Calculated properties

Task: estimate the PBE0-D3(BJ)//ωB97X-D3(BJ) result for the gas-phase dissociation BMe2(dmp) → BMe(dmp) + CH3 (dmp: 3-dimethylaminopropyl) (remark: not checked against measurements).
Answer: bond dissociation energy D_0 3.87 eV

Q: What does PBE0-D3(BJ)//ωB97X-D3(BJ) give for the loss of CO from Cr(CO)₅(OH₂) to give Cr(CO)₄(OH₂) in the gas phase (remark: not checked against measurements)?
A: The bond dissociation energy D_0 is 1.50 eV.

Q: What does PBE0-D3(BJ)//ωB97X-D3(BJ) give for the gas-phase dissociation NbO(OH)(OiPr)2 → NbO(OiPr)2 + OH (remark: not checked against measurements)?
A: The bond dissociation energy D_0 is 5.01 eV.

Q: What does CCSD(T)//ωB97X-D3(BJ) give for the gas-phase dissociation GeCl2(NEtMe) → GeCl2 + NEtMe (remark: not checked against measurements)?
A: The bond dissociation energy D_0 is 1.29 eV.

Q: What does ωB97M-V//ωB97X-D3(BJ) give for the gas-phase dissociation As(NH2)(OtBu)2 → As(OtBu)2 + NH2 (remark: not checked against measurements)?
A: The bond dissociation energy D_0 is 3.10 eV.

Task: estimate the PBE0-D3(BJ)//ωB97X-D3(BJ) result for the gas-phase dissociation SiF3(iPr-amd) → SiF2(iPr-amd) + F (iPr-amd: N,N'-diisopropylacetamidinato) (remark: not checked against measurements).
Answer: bond dissociation energy D_0 6.65 eV

Task: estimate the CCSD(T)//ωB97X-D3(BJ) result for the gas-phase dissociation TiCpF2 → TiF2 + Cp (remark: not checked against measurements).
Answer: bond dissociation energy D_0 4.38 eV

Task: estimate the PBE0-D3(BJ)//ωB97X-D3(BJ) result for the gas-phase dissociation W(vtms)(CO)4 → W(CO)4 + SiMe3(vinyl) (vtms: vinyltrimethylsilane) (remark: not checked against measurements).
Answer: bond dissociation energy D_0 2.10 eV

Task: estimate the B2GP-PLYP-D3(BJ)//ωB97X-D3(BJ) result for the gas-phase dissociation CrO2H(NMe2) → Cr(O)H(NMe2) + O (remark: not checked against measurements; the double hybrid and the other functionals disagree; spin-contaminated).
Answer: bond dissociation energy D_0 6.81 eV

Q: What does r2SCAN-D4//ωB97X-D3(BJ) give for the gas-phase dissociation Pt(CO)3(PMe3) → Pt(CO)2(PMe3) + CO (remark: not checked against measurements)?
A: The bond dissociation energy D_0 is 1.01 eV.

Q: What does B2GP-PLYP-D3(BJ)//ωB97X-D3(BJ) give for the gas-phase dissociation PMe2(OiPr) → PMe(OiPr) + CH3 (remark: not checked against measurements)?
A: The bond dissociation energy D_0 is 2.92 eV.

Q: What does r2SCAN-D4//ωB97X-D3(BJ) give for the gas-phase dissociation SeCl(NEt2) → Se(NEt2) + Cl (remark: not checked against measurements)?
A: The bond dissociation energy D_0 is 2.56 eV.